Calculated properties

orthorhombic ZnSiN2 in Pna21
functional: hybrid DFT (HSE06)
lattice thermal conductivity along the most conductive direction at 300 K from the Boltzmann transport equation with HSE06: 61.07 W/m-K

N4NbTi4 in C2/m, spin-orbit: if heavy
functional: phonons alone in r2SCAN, at 300 K
intrinsic (phonon-limited) resistivity ρ at 300 K: 51.88 μΩ·cm
r2SCAN electron mean free path at 300 K, including any spin-orbit correction: 2.8 nm

Cd2MgSe4Zn in I-4
functional: r2SCAN's bands fitted to HSE06's (with spin-orbit coupling)
E_g of the adopted band structure in HSE06 with spin-orbit interaction: 2.11 eV

CdPo in F-43m
functional: r2SCAN+rVV10
thermal-conductivity-weighted median phonon mean free path at 300 K from r2SCAN BTE calculations: 100.0 nm
r2SCAN BTE 4ph share of heat-carrying phonon scattering at T = 300 K: 66.1 %

rutile MnF2 in P42/mnm, temperature: 300
functional: DFT (r2SCAN)
remark: without scattering by spins
phonon thermal conductivity κ_ph in the direction where it is highest, from the Boltzmann equation with r2SCAN at 300 K: 8.43 W/m-K
isotropic average of the lattice thermal conductivity tensor at 300 K without isotopic disorder (phonon Boltzmann equation, r2SCAN meta-GGA): 6.77 W/m-K
aa component of the lattice thermal conductivity tensor at 300 K (BTE with r2SCAN force constants): 5.94 W/m-K
phonon thermal conductivity along b at 300 K from r²SCAN Boltzmann transport calculations: 5.94 W/m-K
lattice thermal conductivity κ_L in the c direction at 300 K from the phonon BTE with the r2SCAN functional: 8.43 W/m-K
experiment: thermal conductivity 7.7 W/(m K) (single crystal, along a, 300 K)

HgTeY2 in Cmcm
functional: DFT (r2SCAN)
E_form: -1.08 eV/atom

O7W2Y2 in C2/m
functional: r2SCAN+U
theoretical density: 7.98 g cm⁻³
formation energy ΔE_cp relative to the most competing phases: 52 meV per atom

chalcopyrite cadmium silicon arsenide, gap: HSE06, wavelength: 589, thickness: 500
functional: r2SCAN with spin-orbit coupling, by independent particles and with the shift to HSE06's gap, at long wavelengths
long-wavelength refractive index (IPA + SOC): 3.27
zero-frequency IPA birefringence including spin–orbit interaction: 0.028

CuFeIrS4 in Imma
functional: DFT (r2SCAN)
volume per atom: 16.5 Å³ per atom

dolomite CaMg(CO3)2 in R-3, temperature: 300
functional: Boltzmann equation in the hybrid HSE06
orientationally averaged κ_ph at T = 300 K from the BTE with HSE06 force constants: 6.96 W/m-K
smallest eigenvalue of κ_lat (HSE06, phonon BTE, T = 300 K): 6.15 W/m-K
highest-to-lowest directional ratio of lattice thermal conductivity κ_l at 300 K obtained by solving the BTE with HSE06: 1.20
HSE06 mean relative line width of the phonon modes at 300 K from the Peierls-Boltzmann equation: 1.59 %
κ_C/(κ_P + κ_C) at 300 K (phonon BTE, HSE06): 4.96 %
experiment: thermal conductivity 5.52 W/(m K) (dolomite, 298 K)

L10 manganese aluminum
functional: r2SCAN, for the best-conducting or the mean polarisation
remark: above a zero of ε1 at 2.15 eV that is too damped to count
first plasmon energy E_p (best-conducting or mean polarisation): 17.49 eV

Na2S3Si in Cmc21
functional: hybrid DFT (HSE06)
calculated direct band gap: 4.30 eV

Gd2Mo4O15 in P-1
functional: r2SCAN+U
remark: the magnetic order is undecided
magnetic moment per atom: 0.00 μB per atom

AlCdSbTe in R3m
functional: hybrid DFT (HSE06)
calculated direct band gap: 1.75 eV

Ge4Sc5 in Pnma, (101) face
functional: DFT (r2SCAN)
surface formation energy: 1.27 J m⁻²

LiO4RbZn3 in Cm, (20-1) face
functional: DFT (r2SCAN)
remark: may be polar
surface formation energy: 0.61 J m⁻²